DFT results

RPBE//r²SCAN+rVV10 gives the reaction Si (adatom) + Ge (top layer) → Si (top layer) + Ge (adatom) (an adatom's exchange into the top layer) on clean germanium (001) surface with a 2×1 reconstruction (lateral cell area of 2.56 nm²) (remark: not checked against measurements) a reaction energy, E(products) − E(reactants) of -0.20 eV and a ΔE to the best-site product found of -0.32 eV. optB88-vdW//r²SCAN+rVV10 predicts that the reaction Ru(EtCp)2 → Ru(EtCp)* + EtCp* (Ru(EtCp)2 = bis(ethylcyclopentadienyl)ruthenium) on amorphous TiO2 with 4.1 OH/nm² (slab cell with a surface area of 1.46 nm²) (remark: not checked against measurements; one patch of a glass that a learned potential made) has an energy change from isolated reactants to adsorbed products, surface annealed of 0.27 eV. rev-vdW-DF2 gives the loss of one CH3CH(CH2)CH3 ligand from Al(CH3CH(CH2)CH3)3Cl* to form Al(CH3CH(CH2)CH3)2Cl* + CH3CH(CH2)CH3* on the aluminum/cobalt-terminated CoAl(110) facet (remark: this method puts whole depositions too far uphill) a ΔEr (each adsorbed species calculated separately) of -1.08 eV. r²SCAN+rVV10//rev-vdW-DF2 gives the reaction RuCp(CO)2* → Ru(CO)2* + (Cp)* on Ru(0001) (remark: this method puts whole depositions too far uphill) a ΔEr (each adsorbed species calculated separately) of -0.16 eV. RPBE//rev-vdW-DF2 gives the reaction SiHN(C(CH3)(NCH3))(CH3)* → Me-amd* + SiH* on Rh(111) (Me-amd: N,N'-dimethylacetamidinate) (remark: not checked against measurements) a ΔEr (each adsorbed species calculated separately) of -0.24 eV. RPBE//rev-vdW-DF2 gives the reaction Mo(N(CH3)2)* + O* → Mo(CH3NCH2)* + OH* on Mo(111) (remark: this method puts whole depositions too far uphill) a ΔEr (each adsorbed species calculated separately) of 0.60 eV. HSE06-D3(BJ)//r²SCAN+rVV10 gives the ligand transfer F* + BCl3 → Cl* + BFCl2, which hands Cl to a top Hf atom (originally bonded to 5 F and 3 O) on surface-fluorinated monoclinic HfO2(-111) (F coverage: 18.3 atoms/nm²) (A = 1.31 nm² per surface cell) (remark: not checked against measurements; a surface atom is also pulled from its site; the product has a lower form; the starting site has a lower form; the surface is metastable, as it has a lower form) a ΔE (separated reactants → separated products) of 0.16 eV and a desorption energy of the volatile product of 0.53 eV. r²SCAN+rVV10//rev-vdW-DF2 gives the reaction Al(EtCp)I* → AlI* + (EtCp)* on Al/Ir-terminated IrAl(110) (remark: this method puts whole depositions too far uphill) a ΔEr (each adsorbed species calculated separately) of 0.22 eV. optB88-vdW//r²SCAN+rVV10 gives the reaction [C4H9O3P]H* + Ru(EtCp)(dmpd) → [C4H9O3P]Ru(EtCp)* + Hdmpd (Ru(EtCp)(dmpd) = (2,4-dimethylpentadienyl)(ethylcyclopentadienyl)ruthenium) at a full inhibitor layer of butylphosphonic acid (bound by BuPO3H2 + OH* → PC4H10O3* + H2O; 0.7 per nm²) on methylated amorphous SiO2 (a model of SiOCH), with 2.8 Si-CH3 and 1.4 OH per nm² (1.45 nm² cell) (remark: not checked against measurements; one patch of a glass that a learned potential made; the slab may have a lower form) a reaction energy with the products still adsorbed, referenced to the separated reactants of -0.56 eV and a reaction energy between isolated reactants and isolated products of 0.56 eV. rev-vdW-DF2 predicts that SiN* → N* + Si* on the Si-terminated C54-TiSi2(111) surface (remark: not checked against measurements; the surface itself rearranges) has a ΔEr (each adsorbed species calculated separately) of 0.02 eV. optB88-vdW//rev-vdW-DF2 predicts that the elementary step CH2OH* + * → CH2* + OH* on Ir(211) (remark: not checked against measurements) has a ΔEr (each adsorbed species calculated separately) of -0.85 eV. r²SCAN+rVV10 gives the reaction Br* + H* → HBr(g) (recombinative desorption) at two neighbouring atoms of a step's edge (C-Br and C-H) on otherwise H-passivated 4H-SiC(0001) surface with bilayer-high steps (lateral cell area of 2.62 nm²) (remark: not checked against measurements) an energy of reaction to the separated products of 3.08 eV. rev-vdW-DF2 predicts that the reaction (Cp)* → cyclo[CCHCHCHCH]* + H* on N/Ti-terminated TiN(100) (remark: not checked against measurements) has a ΔEr (each adsorbed species calculated separately) of 1.65 eV. optB88-vdW//r²SCAN+rVV10 predicts that the reaction Hf(MeCp)2Me(OMe) → Hf(MeCp)2(OMe)* + Me* (Hf(MeCp)2Me(OMe) = methoxo(methyl)bis(methylcyclopentadienyl)hafnium) at a full inhibitor layer of butanal (bound by butanal → C4H7O* + ½ H2; 4.0 per nm²) on W (110), bare (slab cell with a surface area of 1.48 nm²) (remark: not checked against measurements) has a reaction energy with the products still adsorbed, referenced to the separated reactants of 1.21 eV. RPBE//rev-vdW-DF2 predicts that the transfer of N(CH3)2 from adsorbed Al(N(CH3)2)Cl to the Al-terminated Al3Ti(110) surface leaving adsorbed AlCl (remark: this method puts whole depositions too far uphill) has a ΔEr (each adsorbed species calculated separately) of 0.37 eV. optB88-vdW//rev-vdW-DF2 predicts that the reaction Hf(NH2)* → Hf* + NH2* on Hf/N-terminated HfN(100) (remark: this method puts whole depositions too far uphill; the program warned about an electronic state) has a ΔEr (each adsorbed species calculated separately) of 0.96 eV. RPBE//rev-vdW-DF2 predicts that the reaction C2* → 2 C* on Al/Rh-terminated RhAl(110) (remark: not checked against measurements) has a ΔEr (each adsorbed species calculated separately) of 2.24 eV. RPBE//rev-vdW-DF2 predicts that the reaction AlH(Cp)* → Al(Cp)* + H* on Al-terminated RuAl(100) (remark: this method puts whole depositions too far uphill) has a ΔEr (each adsorbed species calculated separately) of 0.25 eV. optB88-vdW//r²SCAN+rVV10 predicts that the reaction Mo(CO)5* + H2 → Mo(CO)4(H2)* + CO on AlN(0001), with NH2 on three in four of the top Al atoms and NH3 on the rest, carrying the product of Mo(CO)6 → Mo(CO)5* + CO (slab cell with a surface area of 1.00 nm²) (remark: not checked against measurements; the polar slab has an unscreened field) has a reaction energy with the products still adsorbed, referenced to the separated reactants of 0.95 eV, a reaction energy between isolated reactants and isolated products of 1.19 eV and an E_des of the gaseous product of 0.23 eV. rev-vdW-DF2 predicts that the transfer of N(CH3)2 from adsorbed Ta(N(CH3)2) onto the Al-terminated Al3Ta(110) surface leaving Ta as an adatom (remark: this method puts whole depositions too far uphill) has a ΔEr (each adsorbed species calculated separately) of 0.35 eV. ωB97M-V//r²SCAN+rVV10 predicts that the reaction O-H* + PH3 → O-PH2* + H2 on amorphous Si2N2O surface model with NH2, OH and NH groups at respective areal densities of 1.7, 3.4 and 3.4 nm⁻² (slab cell with a surface area of 1.18 nm²) (remark: not checked against measurements; its edge-sharing tetrahedra may be unusually reactive; one patch of a glass that a learned potential made; the slab has a lower form) has a reaction energy between isolated reactants and isolated products of 0.15 eV. rev-vdW-DF2 predicts that CHCHCHCHCH* → CHCHCCHCH* + H* on Ni(111) (remark: not checked against measurements) has a ΔEr (each adsorbed species calculated separately) of -0.20 eV. optB88-vdW//rev-vdW-DF2 gives Co(CH2CHCH2)(ads) → Co(ads) + CH2CHCH2(ads) on CoSi(100) with mixed Co/Si termination (remark: this method puts whole depositions too far uphill) a ΔEr (each adsorbed species calculated separately) of 0.54 eV. RPBE//rev-vdW-DF2 predicts that the reaction Al(CH3)Cl2* → Al(CH3)Cl* + Cl* on Cu(111) (remark: this method puts whole depositions too far uphill) has a ΔEr (each adsorbed species calculated separately) of 0.24 eV. optB88-vdW//rev-vdW-DF2 predicts that CH2NH* dissociation into CH2* and NH* on the Ni/Si-terminated NiSi(111) surface (remark: not checked against measurements) has a ΔEr (each adsorbed species calculated separately) of -0.35 eV. HSE06-D3(BJ)//r²SCAN+rVV10 gives the reaction [C5HF6O2]* + Mo(CO)6 → [C5HF6O2]Mo(CO)5* + CO at a full inhibitor layer of hexafluoroacetylacetone (enol) (bound by Hhfac + OH* → C5HO2F6* + H2O; 2.7 per nm²) on amorphous Al2O3 with 7.2 OH/nm² (slab cell with a surface area of 1.11 nm²) (remark: not checked against measurements; one patch of a glass that a learned potential made; the slab has a lower form) a reaction energy with the products still adsorbed, referenced to the separated reactants of 0.95 eV and a reaction energy between isolated reactants and isolated products of 1.11 eV. rev-vdW-DF2 predicts that SiH2F2(ads) → SiHF2(ads) + H(ads) on Si-terminated Mo3Si(110) (remark: not checked against measurements) has a ΔEr (each adsorbed species calculated separately) of 0.36 eV. HSE06-D3(BJ)//r²SCAN+rVV10 predicts that the etch step (*Si)3Si• + SF4(g) → (*Si)3SiF + SF3(g) (the dangling bond taking F from SF4) on hydrogen-terminated silicon (111) with one Si-H bond per top-layer atom (1.15 nm² slab model) (remark: not checked against measurements; a structure isn't fully relaxed) has a ΔE_rxn with reactants and products at infinite separation of -1.64 eV. optB88-vdW//rev-vdW-DF2 predicts that CH3CH(ads) → CH2CH(ads) + H(ads) on Si-terminated CoSi2(111) (remark: not checked against measurements) has a ΔEr (each adsorbed species calculated separately) of 0.10 eV. RPBE//rev-vdW-DF2 predicts that the reaction CHNH2* → NH2* + CH* on Al/Sc-terminated Al3Sc(111) (remark: not checked against measurements) has a ΔEr (each adsorbed species calculated separately) of -0.28 eV. RPBE//rev-vdW-DF2 predicts that SiF3I(ads) → SiF2I(ads) + F(ads) on Si-terminated NiSi2(111) (remark: not checked against measurements) has a ΔEr (each adsorbed species calculated separately) of -0.57 eV. r²SCAN+rVV10//rev-vdW-DF2 gives the decomposition of adsorbed Al(Me-amd)Cl2 into adsorbed Al(Me-amd)Cl and one chlorine adatom on the Al/Ni-terminated (110) surface of NiAl (Me-amd: N,N'-dimethylacetamidinate) (remark: this method puts whole depositions too far uphill) a ΔEr (each adsorbed species calculated separately) of 0.13 eV.